Calculated properties

monoclinic ZrO2, Si replacing Zr neighboring Sr replacing Zr, charge -1, spin 1/2, about C1 symmetry, nucleus: Zr with 7 O at 2.07 to 2.28 Å, 2.17 Å from the atom with the most spin
functional: HSE06
remark: this charge is never the stable one; the isotropic part lacks core polarization
axial hyperfine parameter b of ⁹¹Zr (defined by A∥ = a + 2b): -1.55 MHz

bixbyite Y2O3, Hf replacing Y neighboring N replacing O, most stable configuration of each charge state
functional: DD-r2SCAN
remark: the supercell may bias an open shell's anisotropy; not checked against measurements
min. slope of formation energy vs. (001) biaxial tensile strain across orientational variants of the defect, q = +1, EF = VBM: 47 meV/%
(dE_f/dε_∥)_max over orientations, (001) biaxial strain, tension positive, q = +1, EF = E_VBM: 54 meV/%
strain derivative of the defect formation energy for uniaxial stress along [110] (tensile strain positive), charge state +1, EF at the VBM, minimum over defect orientations: -1 meV/%
strain coefficient of the formation energy (tension positive) for uniaxial loading along [110] with free lateral relaxation, most positive over orientations, charge +1, Fermi level at EV: 39 meV/%

amorphous In-Zn-O with In:Zn = 2:1, O atom (neighbours In at 2.04 Å (which has 4 O), In at 2.10 Å (5 O), In at 2.34 Å (5 O), In at 2.47 Å (6 O); 2.39 Å from the defect) at an O vacancy (charge +2; the missing O was bonded to 3 In and 1 Zn; nearest metals In at 2.3 Å, In at 2.3 Å, In at 2.6 Å, Zn at 2.7 Å and In at 3.3 Å)
functional: LAK with a full core hole on r2SCAN geometries
remark: such values missed their lab check; a learned potential made the glass; includes a lasting rearrangement of the glass
O K-edge XANES onset shift (same atom, with defect minus without): -0.17 eV
shift of the intensity-weighted mean energy of the O K-edge absorption vs. the same atom with the defect absent: -0.28 eV

C–SiH2 bond scission in cyclo[C(CH3)(SiH2)CHCHCHCH]* giving (MeCp)* + SiH2* on Si-terminated HfSi(210) (lattice axes b < c < a)
functional: optB88-vdW//rev-vdW-DF2
remark: not checked against measurements
reaction energy at infinite separation of the adsorbed species: -0.92 eV

acidic Si-O hydrolysis of SiF3-OAl(OH)2(H2O) (Al silicate cluster) with H3O⁺(aq), extra explicit waters: 3, etchant: 1 M, mechanism: associative
functional: PBE0-D3(BJ)/SMD//B3LYP-D4
remark: this method missed its lab check; includes the metal's uptake of water; the metal may hold too few waters; forms with a further bridge, which can be much lower, were left out
Gibbs free energy of the reactant complex relative to the separated reactants at 25 °C: -17.3 kJ mol⁻¹
ΔG at 25 °C from the separated reactants to the first transition state (Si–O bond formation with hydrogen transfer): 2.5 kJ mol⁻¹
relative free energy ΔG of the adduct IM1 at 25 °C (separated reactants taken as zero): -8.9 kJ mol⁻¹
relative Gibbs energy of TS2 (2 H transfers, 25 °C, separated reactants = 0): 16.5 kJ mol⁻¹
Gibbs free energy of the second intermediate (adduct) relative to the separated reactants at 25 °C: 1.9 kJ mol⁻¹
Gibbs free energy change from the isolated reactants to the third transition state (coupled Si-O cleavage and H transfer) at 25 °C: 25.0 kJ mol⁻¹

β-Si3N4(0001) with 6.0 NH2 and 6.0 NH per nm², O atom (in C5H4F3O2, which has no bond to the surface; bonded to C; accepting 2 H bonds from N; one of 2 alike) of reacted trifluoroacetylacetone (enol) (split into C5H4F3O2 (with no bond to the surface) and H (on N)), coverage 0.67 per nm²
functional: r2SCAN on r2SCAN+rVV10 geometries
remark: other products may be lower
ground-state q_Bader(O): -1.23 e
atoms-in-molecules (AIM) charge on O with the core vacancy present and its charge counted: -0.73 e
number of electrons gained by the adsorbate on core-hole formation from Bader analysis, which overestimates the charge transfer: 0.10
range (max − min) of O 1s shifts over like atoms in the initial-state approximation: 0.06 eV

α-cristobalite SiO2(101) with 4.9 Q³ silanols/nm², surface O atom (bonded to Si, and to Co of the adsorbate; 0.3 Å below the adsorbate-free surface's top heavy atom) beside the adsorbed product of the step O-Co(C5H5)* + H2S → O-Co(SH)* + CpH (earlier: CoCp2 binds at O-H and loses Cp as CpH), coverage 0.61 × 10¹⁴ cm⁻²
functional: HSE06 ΔSCF on r2SCAN+rVV10 geometries
remark: its lab check passed, but had no case like this; the product may have lower forms
O 1s binding energy (referenced to the vacuum level of the adsorbate-free surface, calibrated to one measured line): 536.08 eV
oxygen 1s core-electron binding energy shift (ΔCEBE) from the same level in the substrate: -1.87 eV

a-InGaZnO4 (low density, 5.24 g/cc), O atom (neighbours In at 2.11 Å (which has 6 O), In at 2.16 Å (5 O), In at 2.17 Å (6 O), In at 2.37 Å (6 O)), melt-quench model no. 8, without defects, 1 eV smearing, energy calibration from the experimental ZnO peak position
functional: r2SCAN with half a core hole
remark: such values missed their lab check; a learned potential made the glass
photon energy at which the O K-edge absorption cross section first reaches 0.25 Mb: 531.35 eV
intensity-weighted mean energy of the O K-edge absorption (528–548 eV): 538.36 eV
O K-edge XAS peak position (1st of 3 peaks): 533.6 eV
O K-edge absorption peak energy (2nd of 3 peaks): 539.5 eV
position of the 3rd of 3 oxygen K-edge X-ray absorption peaks: 545.6 eV

aqueous In(OH)2(H2O)-AsH2 + HF reaction (In–As cleavage, InAs cluster model), 6 additional explicit water molecules, 1 M etchant, pathway in which the metal first binds the incoming group
functional: ωB97M-V/SMD//B3LYP-D4
remark: this method missed its lab check; includes the metal's uptake of water; the metal may hold too few waters
ΔG of the product complex vs. separated reactants (25 °C): -12.1 kJ mol⁻¹

the first intermediate in the aqueous cleavage of the Si-Ge bond of SiH2(GeH3)-GeH3 (a cluster model of SiGe) by F⁻, 2 further explicit waters, etchant at 1 mol/L, associative path; at this point: adduct
functional: ωB97M-V/SMD//B3LYP-D4
WBI of the Si–Ge bond to the leaving group: 0.80
IAO charge on the central Si atom: 0.56 e
IAO charge q(Ge) of the leaving atom: 0.03 e
Si-F Wiberg bond order (new bond): 0.27

Ti (P6_3/mmc, #194), vacancy-assisted Sc migration, substitutional on the Ti site, paired with V_Ti
functional: r2SCAN
remark: a structure wasn't relaxed in its final electronic state
magnetic moment of the scandium atom in the minimum-energy configuration: 0 μB
relaxation volume in the lowest-energy state: -0.9 Å3
shortest Sc-Ti distance in the lowest-energy state: 2.85 Å

N on O's site near the interface of amorphous HfO2 on amorphous InGaZn4O7, 1.7 Å into the amorphous HfO2 from interface 2, at a site bonded to 3 Hf
functional: HSE06
remark: one site in one model; a metastable level; includes a wider rearrangement of the stack; not converged with the cell's size; its depth differs with its charge; this method missed its lab check; includes rebonding
total mass-weighted displacement, +3/+2: 22.0 amu^½ Å

bare Co(0001) facet, reaction AlMe* → Al* + Me* (further dissociation; following AlMe3 → AlMe2* + Me* and then AlMe2* → AlMe* + Me*; the grafted Al is bonded to three Co of the surface), surface supercell of 0.84 nm²
functional: RPBE//r2SCAN+rVV10
remark: not checked against measurements
ΔE‡: 1.66 eV
reverse activation energy: 0.40 eV

the gas-phase dissociation Ge(iPr)Cl3 → Ge(iPr)Cl2 + Cl
functional: CCSD(T)//ωB97X-D3(BJ)
remark: not checked against measurements
0 K bond dissociation energy: 4.06 eV

hydrogen interstitial defect in a-Ga-Zn-O, Ga/Zn = 1/2, number of atoms: 156, sample index: 5
functional: DD-PBE0 + transition-state theory with r2SCAN prefactors
remark: a learned potential made the glass; the activation energy is too high, to judge by measurements
log₁₀(D / cm² s⁻¹) at 100 °C for EF = E_CBM, including trapping at q = -1: -31.4
log₁₀(D / cm² s⁻¹) at 200 °C for EF = E_CBM, including trapping at q = -1: -25.2
log₁₀(D / cm² s⁻¹) at 300 °C for EF = E_CBM, including trapping at q = -1: -21.1
log₁₀(D / cm² s⁻¹) at 400 °C for EF = E_CBM, including trapping at q = -1: -18.3

MgZnO2 (Pmc21) with Al on 12.5% of the Zn sites (2.6×10²¹ cm⁻³), ordered alloy, periodic array of neutral dopants, at the undoped r2SCAN lattice, no spin-orbit coupling
functional: r2SCAN
remark: not checked against measurements
Fermi energy EF above the conduction-band minimum (CBM): 1.543 eV

bare α-Al2O3(1-102), etch step COF2(g) → COF (on 1 Al and 1 O) + F (on 1 Al) (COF2 breaking its C-F bond), 1.22 nm² cell
functional: r2SCAN+rVV10
highest occupied level of the slab relative to the vacuum level before reaction: -6.57 eV
vacuum-referenced lowest unoccupied eigenvalue of the slab prior to the step: -1.81 eV
Δμz per cell (surface with adsorbed products − initial surface, z pointing out of the surface): -0.32 e Å

amorphous mixed oxide of indium, gallium and zinc in the atomic proportions 1:4:1, O atom (bonded to 1 In and 2 Ga at 1.83 to 2.07 Å), defect-free, melt-quenched sample 8
functional: LAK on r2SCAN geometries
remark: such values missed their lab check; a learned potential made the glass
¹⁷O quadrupole coupling constant (C_Q): 5.45 MHz

hexagonal 2H-MoS2 (P63/mmc) with Mo sites 3.12% occupied by V (5.8×10²⁰ dopants/cm³), layered bulk, neutral dopants in a periodic supercell, undoped r2SCAN+rVV10 lattice parameters, without SOC
functional: r2SCAN on r2SCAN+rVV10 geometries
remark: not checked against measurements
distance of EF below the VB edge (undoped host, equal number of holes, jellium countercharge): 0.320 eV

Al3InP4 (P-43m, #215), Ca replacing Al, ordered alloy, elemental reference states for all atomic chemical potentials
functional: HSE06
remark: not checked against measurements
formation energy with the Fermi level at midgap: 0.79 eV
thermodynamically stable charge state at EF = E_VBM + Eg/2: -1 e
formation energy at the VBM for charge state -1: 2.00 eV

amorphous In-Zn-O with In:Zn = 1:5, O atom (neighbours Zn at 1.88 Å (which has 3 O), Zn at 2.03 Å (4 O), Zn at 2.03 Å (5 O), In at 2.15 Å (6 O)), melt-quench model no. 6, without defects, 1 eV smearing, energy calibration from the experimental ZnO peak position
functional: r2SCAN with a full core hole
remark: such values missed their lab check; a learned potential made the glass
photon energy at which the O K-edge absorption cross section first reaches 0.25 Mb: 531.74 eV
intensity-weighted mean energy of the O K-edge absorption (528–548 eV): 538.84 eV
O K-edge XAS peak position (1st of 3 peaks): 534.4 eV
O K-edge absorption peak energy (2nd of 3 peaks): 538.1 eV
position of the 3rd of 3 oxygen K-edge X-ray absorption peaks: 543.2 eV

perovskite (BaTiO3)_8 cell with 1 O missing and Mg occupying 1 of the Ti positions, lowest-energy config. found, stress = 0, SG Cm, pseudocubic a ≤ b ≤ c
functional: PBEsol on r2SCAN+rVV10 geometries
remark: this method missed its lab check
ε∞,aa: 5.69
bb component of the electronic dielectric tensor: 5.69
cc component of the high-frequency dielectric tensor ε∞: 5.42

reactant complex of the gas-phase protolysis Ta((CH3)3CN)(N(CH3)2)3 + CH3CH(CH3)OH → Ta(CH3CH(CH3)O)((CH3)3CN)(N(CH3)2)2 + HN(CH3)2, spin-zero state
functional: ωB97X-D3(BJ)
r_H–N (bond formed during the reaction): 2.07 Å
Mayer bond order for the hydrogen–nitrogen bond established in the course of the reaction: 0.03

otherwise H-terminated InN(0001), reaction H2O(g) + CH3* → OH* + CH4(g) (exchange with a surface group; the molecule's H atom bonds to the surface group's C atom, and the rest of the molecule stays on the surface) at a surface In atom, θ(H) = 3/4, H adsorbed on a neighbouring In atom, in-plane cell area 1.30 nm²
functional: HSE06-D3(BJ)//r2SCAN+rVV10
remark: not checked against measurements
Ea from the adsorbed state: 0.84 eV
TS energy vs. separated reactants: -0.24 eV
Eb,rev referenced to the adsorbed products: 0.58 eV